clean MgO(100), surface Mg atom (bonded to H and 5 O; 0.1 Å above the adsorbate-free surface's top heavy atom; one of 3 alike) beside reacted trisilylamine (rearranged), 0.71 nm⁻² coverage by PBEsol ΔSCF on r2SCAN+rVV10 geometries (remark: its lab check passed, but had no case like this; its calibration, in a metal, may not carry over; other products may be lower) => binding energy E_b of the magnesium 2p3/2 level with respect to the vacuum level of the surface without adsorbates (calibrated to one measured line) 53.41 eV